We ran DFT-PBEsol on Hf1 N2 Zr1 (space group Pmmn, #59) and found that its density is 10.67 g/cm³ and its mean distance to the nearest neighbour is 2.251 Å.
We ran DFT-r2SCAN on Be3InPBi2 (space group P-6m2) and found that its density is 6.400 g/cm³, its mean distance to the nearest neighbour is 2.455 Å, its lattice constant a is 3.710 Å and its mean distance from the Bi site to its 3 nearest neighbours is 2.591 Å.
We ran DFT-PBEsol on PbSi3 (space group P-4m2) and found that its density is 5.012 g/cm³, its mean distance to the nearest neighbour is 2.452 Å, its lattice constant a is 4.059 Å, its lattice constant c is 5.861 Å and its mean distance from the Pb site to its 4 nearest neighbours is 2.620 Å.
We ran DFT-r2SCAN on Mg2HfTiO6 (space group Fm-3m) and found that its density is 5.100 g/cm³, its mean distance to the nearest neighbour is 2.095 Å, its lattice constant a is 7.847 Å and its mean distance from the Mg site to its 12 nearest neighbours is 2.775 Å.
When rock-salt zinc(II) sulfide (space group Fm-3m, #225) is calculated with DFT-PBE, the density is 4.862 g/cm³, the mean distance to the nearest neighbour is 2.553 Å, the lattice constant a is 5.106 Å and the mean distance from the Zn site to its 6 nearest neighbours is 2.553 Å. Experiment gives ZnS (wurtzite, P63mc) a density of 4.088 g/cm³ (298 K).
We ran DFT (LDA) on HfWB2 (space group Amm2) and found that its density is 14.46 g/cm³, its mean distance to the nearest neighbour is 2.103 Å, its lattice constant a is 3.126 Å, its lattice constant b is 3.235 Å, its lattice constant c is 8.724 Å and its mean distance from the Hf site to its 7 nearest neighbours is 2.436 Å.
We ran DFT-r2SCAN on TiCo6Ge3Si3 (space group P-6m2) and found that its density is 7.492 g/cm³, its mean distance to the nearest neighbour is 2.358 Å, its lattice constant a is 4.913 Å, its lattice constant c is 7.461 Å and its mean distance from the Ti site to its 20 nearest neighbours is 2.937 Å.
We ran DFT-PBE on Fe3Cu3Sn2 (space group P-6m2) and found that its density is 8.644 g/cm³, its mean distance to the nearest neighbour is 2.581 Å, its lattice constant a is 5.465 Å, its lattice constant c is 4.423 Å and its mean distance from the Fe site to its 12 nearest neighbours is 2.715 Å.